First-principles data

As measured, LaAlO3 (R-3c) has a refractive index of 2 (single crystal, at 611 nm).
Q: What does HSE06+BSE give for lanthanum aluminum oxide (LaAlO<sub>3</sub>) in R-3, no. 148 (remark: doubtful)?
A: The electron–hole binding energy of the lowest direct excitonic state is 0.805 eV, the lowest dipole-allowed exciton energy is 5.111 eV and the index of refraction at 589 nm (excitons included) is 2.082.

Task: estimate the HSE12s result for CaIr2O6 in P-31m.
Answer: net spin moment 0.44 μ_B/atom

Task: estimate the MS-B86bl result for YCsSeTe in R3m, no. 160.
Answer: formation energy per atom -1.61 eV per atom

Task: estimate the rigid-ion Morse (force field) result for Sr<sub>2</sub>SiO<sub>4</sub> in I4/mmm, no. 139.
Answer: Hill shear modulus 54.21 GPa, E<sub>VRH</sub> 143.1 GPa, c<sub>11</sub> 162.1 GPa, c<sub>12</sub> 103.5 GPa, c<sub>13</sub> 116.3 GPa and c<sub>33</sub> 210.9 GPa